Calculated properties

| Formula | Space group | Case | Method | Result |
|---|---|---|---|---|
| In$_2$GaAlSb$_4$ | Pmm2, No. 25 | - | r2SCAN0 | computed band gap E$_g$ 1.41 eV |
| MoVP$_2$ | Imm2, No. 44 | - | MACE-MPA-0 (machine-learned potential) | G$_{Hill}$ 135.6 GPa; polycrystalline Young's modulus (Hill) 330.9 GPa; ν$_{VRH}$ 0.220; polycrystalline P-wave velocity 7.684 km/s; transverse acoustic velocity v$_T$ in polycrystalline form 4.603 km/s; Debye temperature from elastic constants 636.0 K |
| AgHgAsO3 | No. 9 | - | DFT (r2SCAN) | ΔE$_f$ -0.69 eV per atom |
| Fe3Co2Ni | P2/m | +2% biaxial strain in the (100) plane, other dimensions held | MEAM (force field) | ΔE vs. the undeformed cell 12.88 meV per atom; average of the two in-plane principal stresses (tension taken as positive) 8.418 GPa |
| Zr$_2$NO | R$\bar{3}$m, No. 166 | at 7.5 GPa | DFT (PBEsol) | DOS within ~0.2 eV of E$_F$ 0.376 states/eV per atom; mean magnitude of the group velocity on the Fermi surface 7.644 10⁵ m/s |
| Cr2AlNbSe6 | No. 146 | - | DFT (PBE) | DOS within ~0.2 eV of E$_F$ 0.318 states/eV per atom; spin polarisation in the vicinity of the Fermi level -55.69 %; largest atomic spin magnetic moment 3.083 μ_B |
| In$_2$AlSb$_3$ | P3m1, No. 156 | - | r2SCAN+rVV10 | volume 32.9 Å³ per atom |
| GeSb$_2$S$_2$Te$_2$ | R3m, No. 160 | +3% biaxial strain in the (0001) plane | DFT-LDA | volume 26.0 Å³ per atom |